Simulation summary

gas-phase reaction CH4 → CH3 + H
functional: a collision-limit estimate on PBE0-D3(BJ) with Lindemann falloff
remark: not checked against measurements
log10 of an upper bound on the rate constant in s⁻¹ at 300 °C, in 100 Pa of N2: -25.8